DFT results

tetragonal MnCaSb2 in P4/nmm, no. 129 | DFT-PBEsol (remark: not the ground state; doubtful: it relaxed to a cell whose proportions differ from the given one's by over 8%) | density of states within about 0.4 eV of the Fermi level 0.695 states/eV per atom | spin polarisation near the Fermi level -8.99 % | largest spin moment on one atom 3.212 μB
D03 Fe3Ge | MS2 (remark: doubtful: the cells may be in different spin or electronic states, so their differences needn't come from the stated change) | density of states within about 0.4 eV of the Fermi level 0.896 states/eV per atom | spin polarisation near the Fermi level -24.77 %
LiVO2 in I41/amd, neutral O interstitial, 32-atom cell | DFT-HSE06 | density of states within about 0.4 eV of the Fermi level 0.010 states/eV per atom | net spin moment of the cell 0.000 μB | largest spin moment on one atom 1.570 μB
C15 Co2Ta in Fd-3m, no. 227, La incorporated on the Ta sublattice (La_Ta), 1 in 8 | BLYP | density of states within about 0.4 eV of the Fermi level 1.454 states/eV per atom | spin polarisation near the Fermi level -2.48 % | net spin moment of the cell 0.914 μB | largest spin moment on one atom 0.072 μB
tetragonal ordered Sr0.25Ca0.75Pd in P4/mmm, no. 123, neutral vacancy on the Sr sublattice (V_Sr), 32-atom cell | DFT-PBEsol | density of states within about 0.4 eV of the Fermi level 0.417 states/eV per atom
trigonal Sn2FeSr2BaO9 in P-3m1, no. 164 | HISS | density of states within about 0.4 eV of the Fermi level 0.073 states/eV per atom | spin polarisation near the Fermi level 99.99 % | largest spin moment on one atom 3.852 μB
hexagonal MoNbTa2Se8 in P-6m2, no. 187 | rVV10 | density of states within about 0.4 eV of the Fermi level 0.569 states/eV per atom
tetragonal ZnCu5O8 in I-4m2, no. 119, Cd incorporated on the Cu sublattice (Cd_Cu) (4-fold site), 1 in 10 | mBEEF | density of states within about 0.4 eV of the Fermi level 0.308 states/eV per atom | spin polarisation near the Fermi level 51.28 % | net spin moment of the cell 15 μB | largest spin moment on one atom 0.943 μB
trigonal AuPd2Se3 in P-3m1, no. 164 | TASK | density of states within about 0.4 eV of the Fermi level 0.309 states/eV per atom
trigonal IrZrAs in P31m, no. 157 | PBEsol+SOC | density of states within about 0.4 eV of the Fermi level 0.604 states/eV per atom
Hf3AuN in Pm-3m | optB86b-vdW | density of states within about 0.4 eV of the Fermi level 0.561 states/eV per atom
tetragonal Nb3Si2 in P4/mbm, no. 127, Pt incorporated on the Si sublattice (Pt_Si), 1 in 12 | rVV10 | density of states within about 0.4 eV of the Fermi level 0.518 states/eV per atom
HfNb3Pt4Ge4 in Pm | DFT-r2SCAN | density of states within about 0.4 eV of the Fermi level 0.517 states/eV per atom | energy of mixing from HfPtGe and NbPtGe in the Pnma structure -0.208 meV/atom
tetragonal InRh4NbMg2 in P4/mmm, no. 123 | HSEsol | density of states within about 0.4 eV of the Fermi level 0.223 states/eV per atom
Mn3Al4 in I4/mmm, neutral Al vacancy (next to 8 Al and 6 Mn), 35-atom cell | SOGGA | density of states within about 0.4 eV of the Fermi level 0.708 states/eV per atom | spin polarisation near the Fermi level -24.67 % | net spin moment of the cell 5.593 μB | largest spin moment on one atom 1.141 μB
cubic Pd2Pt6B in Fm-3m, no. 225 | DFT-HSE06 | density of states within about 0.4 eV of the Fermi level 0.982 states/eV per atom
LaCoAl6 in P4/mmm, Ge substituting for Al (5-fold site), 1 in 24 | DFT-r2SCAN | density of states within about 0.4 eV of the Fermi level 0.358 states/eV per atom
NiCo2Pt in P3m1 | TM | density of states within about 0.4 eV of the Fermi level 0.951 states/eV per atom | spin polarisation near the Fermi level -63.87 % | largest spin moment on one atom 1.825 μB
tetragonal Al8AgY2 in P4/mmm, no. 123, neutral vacancy on the Y sublattice (V_Y), 33-atom cell | optB88-vdW | density of states within about 0.4 eV of the Fermi level 0.337 states/eV per atom
trigonal InAgAu2Co in P3m1, no. 156, Pd incorporated on the Co sublattice (Pd_Co), 1 in 6 | DFT-r2SCAN (remark: doubtful: the cell isn't fully relaxed) | density of states within about 0.4 eV of the Fermi level 0.383 states/eV per atom | spin polarisation near the Fermi level -23.13 % | net spin moment of the cell 10.11 μB | largest spin moment on one atom 2.006 μB
monoclinic In2CaBa2Sb4 in C2/m, no. 12, neutral vacancy on the Ba sublattice (V_Ba), 36-atom cell | DFT-HSE06 | density of states within about 0.4 eV of the Fermi level 0.157 states/eV per atom
orthorhombic HfCo2CSi in Cmcm, no. 63 | DFT-r2SCAN | density of states within about 0.4 eV of the Fermi level 0.693 states/eV per atom
cubic AlY in Pm-3m, no. 221, Ta incorporated on the Y sublattice (Ta_Y), 1 in 16 | DFT-HSE06 | density of states within about 0.4 eV of the Fermi level 0.430 states/eV per atom
orthorhombic Al6Rh2CoRu3 in Cmmm, no. 65, neutral vacancy on the Al sublattice (V_Al) (14-fold site), 36-atom cell | DFT-HSE06 | density of states within about 0.4 eV of the Fermi level 0.368 states/eV per atom